Simulation summary

- TaRu3Al2 (P4/mmm), (110) surface, 4.3 Å film: r2SCAN+SOC electron work function 4.70 eV
- Cd1 S1 Se2 Zn2 (I-4m2, tetragonal), substitutional Bi on the Se site, site fraction 1/10: r2SCAN meta-GGA substitution energy E_sub 2.99 eV
- HfPdAu2 (Pmmn), (001) surface, 5.0 Å film: r2SCAN meta-GGA DOS within ~0.2 eV of EF 0.509 states/eV per atom
- (10-10)-oriented In2 Mg1 P2 surface (P6_3/mmc, hexagonal), 13.6 Å thick film: DFT-LDA DOS within ~0.2 eV of EF 0.422 states/eV per atom
- Mn2Cl2BrI (Cm), Ag substituting for Mn (next to 3 Br and 3 Cl), 1 in 8: DFT-LDA (remark: doubtful: it includes the strain energy of another functional's geometry) substitution energy E_sub 0.69 eV
- Cu1 S3 Sr1 Y1 (Cmcm, orthorhombic), neutral Sr antisite on the Y site, supercell size: 36 atoms: r2SCAN meta-GGA mean outward NN displacement Δr around the defect 0.122 angstrom, largest host-atom relaxation distance 0.154 angstrom
- Mg2 Pt2 Rh2 Sc1 Ti1 (P-42m, tetragonal): GGA-PBEsol formation energy -0.83 eV/atom
- Al3 Au1 La3 Si2 (P31m, trigonal): rev-vdW-DF2 DOS within ~0.4 eV of EF 0.475 states/eV per atom
- Ga3 In1 Pt4 Y2 (P-4m2, tetragonal), neutral In antisite on the Pt site (site 2 of 3), supercell size: 30 atoms: GGA-PBEsol DOS within ~0.4 eV of EF 0.527 states/eV per atom
- Ta2NbWC3 (R3m): optPBE-vdW (remark: doubtful: it includes the strain energy of another functional's geometry) formation energy -0.47 eV/atom
- Mg2InN, (11-20) film, about 8 Å thick (on the ordered crystal's own axes): EV93 electron work function 3.43 eV
- CsRbY2Se4 (P-6m2), (11-20) surface, 4.2 Å film: HSE06 hybrid DFT computed Eg^dir 3.485 eV
- InGaAl4Sb6 (P1), neutral Sb vacancy (site 5 of 6), 24-atom cell: r2SCAN meta-GGA mean outward NN displacement Δr around the defect -0.219 angstrom, largest host-atom relaxation distance 1.094 angstrom
- (11-20)-oriented C1 Hf6 N2 surface (P-31m, trigonal), 8.3 Å thick film: vdW-DF3-opt2 (remark: doubtful: it includes the strain energy of another functional's geometry) surface energy per unit area 2.73 J m⁻²
- Sc3NiZn2 (P4/mmm): GGA-PBEsol second-order elastic constant C33 121.5 GPa, second-order elastic constant C44 59.01 GPa, νH 0.300, polycrystalline longitudinal sound velocity 5.349 km/s, speed of sound (shear waves, polycrystal) 2.858 km/s, θD^el 369.6 K
- (100)-oriented scandium(III) sulfide surface (Fddd, orthorhombic), 3.7 Å thick film: GAM conduction band minimum below the vacuum level 4.08 eV
- (11-20)-oriented Be1 Na1 Sb1 surface (P6_3/mmc, hexagonal), 8.3 Å thick film: GGA-PBEsol conduction band minimum below the vacuum level 3.30 eV
- Co1 Ir1 Mo2 (P4/mmm, tetragonal): GGA-PBEsol DOS within ~0.4 eV of EF 0.777 states/eV per atom
- Al2 Co2 Ir1 Pt1 Ti2 (P-4m2, tetragonal): GGA-PBEsol spin polarisation in the vicinity of the Fermi level 15.32 %, highest spin moment of any atom 1.078 μ_B
- Ge2 O5 Sr1 (C2/c, monoclinic), substitutional Rb on the Sr site, site fraction 1/4: HSE06 hybrid DFT computed E_LUMO − E_HOMO 2.099 eV, total spin magnetic moment of the cell 1 μ_B, highest spin moment of any atom 0.789 μ_B
- (101)-oriented Br4 I2 Rb2 Te1 surface (I4/m, tetragonal), 12.7 Å thick film: HSE06 hybrid DFT computed bandgap energy 2.64 eV
- (10-10)-oriented Ga2 Mg6 Mn1 surface (P-62m, hexagonal), 13.9 Å thick film: SevenNet-0 (machine-learned potential) (remark: not the ground state) surface energy per unit area 0.56 J m⁻²
- CuAu-ordered CuInS2 (P-4m2), Ge substituting for In, 1 in 8: SevenNet-0 (machine-learned potential) substitution energy E_sub 1.08 eV
- MgZn5SSe5 (Pm): SevenNet-l3i5+D3(BJ) (machine-learned potential) cell volume per atom 22.7 A^3/atom